At the TM level, the (100) surface of GaAl2N3 (space group I-4m2, #119) (thickness t = 4.7 Å) shows an electron affinity of 3.77 eV.
At the HSE12 level, the (100) surface of KLi2SbSe4 (space group I-42m, #121) (thickness t = 10.5 Å) shows an electron affinity of 3.82 eV.
According to EV93, an atomically thin sheet of ZrTeS4 (space group P2/m, #10) (2 ML) has an electron affinity of 4.32 eV.
At the HISS level, the (100) surface of Rb2PdN2O4Cl2 (space group Cmce, #64) (thickness t = 7.6 Å) shows an electron affinity of 2.60 eV.
At the HSE06 level, a (10-10) thin film of MgCd3Zn2S6 (film thickness ca. 12 Å, Miller–Bravais indices {11-20} in the hexagonal parent, O substitution at the outermost S positions) shows an electron affinity of 3.54 eV.
At the r2SCAN+rVV10 level, a vanadium dopant on a Mo site (next to 4 S and 2 Te) in a sheet of Mo2S3Te (1 out of 12) (remark: doubtful) shows an electron affinity of 5.94 eV.
At the PBEsol level, the (110) surface of Ca4PbTe5 (space group I4/mmm, #139) (thickness t = 9.5 Å) shows an electron affinity of 3.25 eV.
According to r2SCAN+D3(BJ), the (010) surface of LaAuS2 (space group C2/m, #12) (thickness t = 9.2 Å) has an electron affinity of 3.51 eV.